Computed values

Calculations on the reaction SiH3(g) + Cl* → SiH3Cl(g) (abstraction by a radical) at a surface Si atom that is rebonded to a step on Cl-terminated Si(001)-(2×1) with rebonded SB steps (4.73 nm² slab cell) with HSE06-D3(BJ)//r2SCAN+rVV10 (remark: r2SCAN+rVV10 missed its lab check on barriers; a barrierless path may exist; an electron probably moves on adsorption; its electronic state is in doubt; the surface has already gained unpaired spins) yield an activation barrier (from the adsorbed state) of 0.20 eV.

With r2SCAN+rVV10, we obtain for the etch step (*O)SiF3 + FNO(g) → *ONO + SiF4(g) (FNO breaking the last Si-O back bond; once the site has reacted with 2 HF) on α-cristobalite SiO2(101) with a surface fluorine density of 4.9 nm⁻² (periodic slab with a lateral area of 1.63 nm²) (remark: this method missed its lab check on barriers; a lower path may exist) an activation barrier (from the adsorbed state) of 0.59 eV, a transition-state energy (relative to the separated reactants) of 0.04 eV and a reverse barrier (from the adsorbed products) of 0.44 eV.

With r2SCAN+rVV10, we obtain for the reaction AsH3(g) + Cl* → AsH2* + HCl(g) (exchange with a surface group; the two bonds swap partners) at a surface Ge atom next to Ge on Cl-covered Si(001)-2×1 (2.36 nm² cell) (remark: not checked against measurements) an activation barrier (from the adsorbed state) of 0.79 eV, a transition-state energy (relative to the separated reactants) of 0.66 eV and a reverse barrier (from the adsorbed products) of 0.52 eV.